Sb2SeTe2 (R3m), sheet, 2 layers
functional: PBE+D3(BJ)
remark: doubtful
CBM depth below vacuum: 4.07 eV

InGaNAs, (11-20) film, roughly 7 angstroms thick, using the ordered phase's crystallographic axes, outermost arsenic atoms replaced by antimony
functional: LDA
CBM depth below vacuum: 4.35 eV

BiSbSeTe2 (C2/m), sheet, 2 layers
functional: r2SCAN+D3(BJ)-ATM
CBM depth below vacuum: 4.37 eV

Al3P2As, (100) film, about 8 Å thick ({110} on the underlying cubic axes), with Sb for the outermost As
functional: HSE06
CBM depth below vacuum: 4.08 eV